{"compound": "MgO", "system": "F_{O}, defect charge +1, concentration 1e20 cm⁻³, carrier-phonon scattering not included", "method": "r²SCAN + T-matrix and Boltzmann transport", "remark": "this method missed its lab check on dopants that give free carriers; the defect's scattering is probably a little low", "mean inverse phonon lifetime at 2 THz from defect-induced force-constant changes alone [ns⁻¹]": 0.26, "mean inverse phonon lifetime at 3 THz from defect-induced force-constant changes alone [ns⁻¹]": 1.3, "mean inverse phonon lifetime at 4 THz from defect-induced force-constant changes alone [ns⁻¹]": 3.4, "mean inverse phonon lifetime at 6 THz from defect-induced force-constant changes alone [ns⁻¹]": 11, "mean inverse phonon lifetime at 8 THz from defect-induced force-constant changes alone [ns⁻¹]": 53, "mean inverse phonon lifetime at 12 THz from defect-induced force-constant changes alone [ns⁻¹]": 94}
{"compound": "monoclinic Ga2O3", "system": "P_{O}, three-coordinate oxygen site (two Ga_tet neighbors), defect charge +1, P relaxed off-center, electron–phonon scattering not included, 1 × 10²⁰ defects per cm³", "method": "r²SCAN + T-matrix and Boltzmann transport", "remark": "this method missed its lab check on dopants that give free carriers; the defect's scattering is probably a little low", "mean inverse phonon lifetime at 1.5 THz from defect-induced force-constant changes alone [ns⁻¹]": 2.1, "mean inverse phonon lifetime at 2 THz from defect-induced force-constant changes alone [ns⁻¹]": 12, "mean inverse phonon lifetime at 3 THz from defect-induced force-constant changes alone [ns⁻¹]": 100, "mean inverse phonon lifetime at 4 THz from defect-induced force-constant changes alone [ns⁻¹]": 110, "mean inverse phonon lifetime at 6 THz from defect-induced force-constant changes alone [ns⁻¹]": 100}
{"compound": "cubic BAs", "space_group": "F-43m", "system": "interstitial O, neutral, 1e20 defects/cm³", "method": "PBEsol (partly with r²SCAN force constants) + T-matrix and Boltzmann transport", "remark": "the same calculation in r2SCAN missed its lab check; from a small supercell, whose images affect the defect strongly; rough, as an atom is too loosely held to be harmonic", "mean inverse phonon lifetime at 1.5 THz from defect-induced force-constant changes alone [ns⁻¹]": 0.17, "mean inverse phonon lifetime at 2 THz from defect-induced force-constant changes alone [ns⁻¹]": 54, "mean inverse phonon lifetime at 3 THz from defect-induced force-constant changes alone [ns⁻¹]": 7.7, "mean inverse phonon lifetime at 4 THz from defect-induced force-constant changes alone [ns⁻¹]": 29, "mean inverse phonon lifetime at 6 THz from defect-induced force-constant changes alone [ns⁻¹]": 34, "mean inverse phonon lifetime at 8 THz from defect-induced force-constant changes alone [ns⁻¹]": 35}
{"compound": "4H-SiC", "space_group": "P63mc", "system": "Mo_{C}, 4H, 1×10²⁰ cm⁻³ of neutral Mo_C(h), relaxed off-center, Mo_i–V_C-like", "method": "r²SCAN + T-matrix and Boltzmann transport", "remark": "this method missed its lab check", "mean inverse phonon lifetime at 2 THz from defect-induced force-constant changes alone [ns⁻¹]": 0.32, "mean inverse phonon lifetime at 3 THz from defect-induced force-constant changes alone [ns⁻¹]": 1.7, "mean inverse phonon lifetime at 4 THz from defect-induced force-constant changes alone [ns⁻¹]": 6.1, "mean inverse phonon lifetime at 6 THz from defect-induced force-constant changes alone [ns⁻¹]": 64, "mean inverse phonon lifetime at 8 THz from defect-induced force-constant changes alone [ns⁻¹]": 200, "mean inverse phonon lifetime at 12 THz from defect-induced force-constant changes alone [ns⁻¹]": 160}
{"compound": "zinc-blende GeSi", "system": "Be_{Ge}, modeled as ordered, q = -2 defects at 1E20/cm³, no phonon scattering by electrons or holes", "method": "PBEsol (partly with r²SCAN force constants) + T-matrix and Boltzmann transport", "remark": "the same calculation in r2SCAN missed its lab check on dopants that give free carriers; from a small supercell, whose images affect the defect strongly; the real, disordered material conducts heat much less well", "mean inverse phonon lifetime at 0.5 THz from defect-induced force-constant changes alone [ns⁻¹]": 0.0044, "mean inverse phonon lifetime at 1 THz from defect-induced force-constant changes alone [ns⁻¹]": 0.073, "mean inverse phonon lifetime at 1.5 THz from defect-induced force-constant changes alone [ns⁻¹]": 0.42, "mean inverse phonon lifetime at 2 THz from defect-induced force-constant changes alone [ns⁻¹]": 2.5, "mean inverse phonon lifetime at 3 THz from defect-induced force-constant changes alone [ns⁻¹]": 14, "mean inverse phonon lifetime at 4 THz from defect-induced force-constant changes alone [ns⁻¹]": 13}
{"compound": "sapphire (Al2O3)", "system": "Fe_{Al}, defect conc. 1E20/cm3, q = +2, 3 unpaired e⁻, excl. free-carrier scattering", "method": "PBEsol (partly with r²SCAN force constants) + T-matrix and Boltzmann transport", "remark": "the same calculation in r2SCAN missed its lab check on dopants that give free carriers; the defect's scattering is probably a little low; leaves out scattering by the defect's spin or reorientation", "mean inverse phonon lifetime at 2 THz from defect-induced force-constant changes alone [ns⁻¹]": 0.33, "mean inverse phonon lifetime at 3 THz from defect-induced force-constant changes alone [ns⁻¹]": 1.7, "mean inverse phonon lifetime at 4 THz from defect-induced force-constant changes alone [ns⁻¹]": 6.1, "mean inverse phonon lifetime at 6 THz from defect-induced force-constant changes alone [ns⁻¹]": 64, "mean inverse phonon lifetime at 8 THz from defect-induced force-constant changes alone [ns⁻¹]": 91, "mean inverse phonon lifetime at 12 THz from defect-induced force-constant changes alone [ns⁻¹]": 130}
{"compound": "ZnInGaO4", "space_group": "R3m", "system": "Y on Ga's site, ordered model, neutral, 1e20 defects/cm³", "method": "HSE06 (partly with r²SCAN force constants) + T-matrix and Boltzmann transport", "remark": "the same calculation in r2SCAN missed its lab check; the real, disordered material conducts heat much less well", "mean inverse phonon lifetime at 0.5 THz from defect-induced force-constant changes alone [ns⁻¹]": 0.0034, "mean inverse phonon lifetime at 1 THz from defect-induced force-constant changes alone [ns⁻¹]": 0.058, "mean inverse phonon lifetime at 1.5 THz from defect-induced force-constant changes alone [ns⁻¹]": 0.36, "mean inverse phonon lifetime at 2 THz from defect-induced force-constant changes alone [ns⁻¹]": 2.2, "mean inverse phonon lifetime at 3 THz from defect-induced force-constant changes alone [ns⁻¹]": 33, "mean inverse phonon lifetime at 4 THz from defect-induced force-constant changes alone [ns⁻¹]": 31}
{"compound": "diamond cubic Si", "space_group": "Fd-3m", "system": "Te on Si's site, charge +2, no free-carrier scattering, 1e20 defects/cm³", "method": "PBEsol (partly with r²SCAN force constants) + T-matrix and Boltzmann transport", "remark": "the same calculation in r2SCAN missed its lab check on dopants that give free carriers", "mean inverse phonon lifetime at 1 THz from defect-induced force-constant changes alone [ns⁻¹]": 0.022, "mean inverse phonon lifetime at 1.5 THz from defect-induced force-constant changes alone [ns⁻¹]": 0.13, "mean inverse phonon lifetime at 2 THz from defect-induced force-constant changes alone [ns⁻¹]": 0.53, "mean inverse phonon lifetime at 3 THz from defect-induced force-constant changes alone [ns⁻¹]": 15, "mean inverse phonon lifetime at 4 THz from defect-induced force-constant changes alone [ns⁻¹]": 55, "mean inverse phonon lifetime at 6 THz from defect-induced force-constant changes alone [ns⁻¹]": 27}
{"compound": "β-Si3N4", "space_group": "P63/m", "system": "Hf on Si's site, neutral, 1e20 defects/cm³", "method": "HSE06 (partly with r²SCAN force constants) + T-matrix and Boltzmann transport", "remark": "the same calculation in r2SCAN missed its lab check; this method makes the pure crystal's conductivity far too high", "mean inverse phonon lifetime at 2 THz from defect-induced force-constant changes alone [ns⁻¹]": 1.2, "mean inverse phonon lifetime at 3 THz from defect-induced force-constant changes alone [ns⁻¹]": 16, "mean inverse phonon lifetime at 4 THz from defect-induced force-constant changes alone [ns⁻¹]": 30, "mean inverse phonon lifetime at 6 THz from defect-induced force-constant changes alone [ns⁻¹]": 170, "mean inverse phonon lifetime at 8 THz from defect-induced force-constant changes alone [ns⁻¹]": 140, "mean inverse phonon lifetime at 12 THz from defect-induced force-constant changes alone [ns⁻¹]": 97}
{"compound": "monoclinic HfO2", "system": "Al_{Hf}, defect charge +1, concentration 1e20 cm⁻³, carrier-phonon scattering not included", "method": "HSE06 (partly with r²SCAN force constants) + T-matrix and Boltzmann transport", "remark": "the same calculation in r2SCAN missed its lab check on dopants that give free carriers; the defect's scattering is probably a little low; the host's anharmonic force constants fit less well than usual; rough, as a distortion around the defect is nearly unstable", "mean inverse phonon lifetime at 1.5 THz from defect-induced force-constant changes alone [ns⁻¹]": 150, "mean inverse phonon lifetime at 2 THz from defect-induced force-constant changes alone [ns⁻¹]": 28, "mean inverse phonon lifetime at 3 THz from defect-induced force-constant changes alone [ns⁻¹]": 69, "mean inverse phonon lifetime at 4 THz from defect-induced force-constant changes alone [ns⁻¹]": 82, "mean inverse phonon lifetime at 6 THz from defect-induced force-constant changes alone [ns⁻¹]": 110, "mean inverse phonon lifetime at 8 THz from defect-induced force-constant changes alone [ns⁻¹]": 120}
{"compound": "bixbyite In2O3", "space_group": "Ia-3", "system": "Cu_{In}, In position of site symmetry S6, defect charge +2, defect density 1E20/cm³, electron-phonon scattering not included", "method": "PBEsol (partly with r²SCAN force constants) + T-matrix and Boltzmann transport", "remark": "the same calculation in r2SCAN missed its lab check on dopants that give free carriers; the defect's scattering is probably a little low; sensitive to a small gap between the defect's levels", "mean inverse phonon lifetime at 0.5 THz from defect-induced force-constant changes alone [ns⁻¹]": 0.067, "mean inverse phonon lifetime at 1 THz from defect-induced force-constant changes alone [ns⁻¹]": 0.83, "mean inverse phonon lifetime at 1.5 THz from defect-induced force-constant changes alone [ns⁻¹]": 3.1, "mean inverse phonon lifetime at 2 THz from defect-induced force-constant changes alone [ns⁻¹]": 7.9, "mean inverse phonon lifetime at 3 THz from defect-induced force-constant changes alone [ns⁻¹]": 42, "mean inverse phonon lifetime at 4 THz from defect-induced force-constant changes alone [ns⁻¹]": 63}
{"compound": "InP", "system": "Ca_{In}, defect charge -1, concentration 1e20 cm⁻³, carrier-phonon scattering not included", "method": "PBEsol (partly with r²SCAN force constants) + T-matrix and Boltzmann transport", "remark": "the same calculation in r2SCAN missed its lab check on dopants that give free carriers; the defect's scattering is probably a little low", "mean inverse phonon lifetime at 0.5 THz from defect-induced force-constant changes alone [ns⁻¹]": 0.23, "mean inverse phonon lifetime at 1 THz from defect-induced force-constant changes alone [ns⁻¹]": 12, "mean inverse phonon lifetime at 1.5 THz from defect-induced force-constant changes alone [ns⁻¹]": 93, "mean inverse phonon lifetime at 2 THz from defect-induced force-constant changes alone [ns⁻¹]": 45, "mean inverse phonon lifetime at 3 THz from defect-induced force-constant changes alone [ns⁻¹]": 2.6}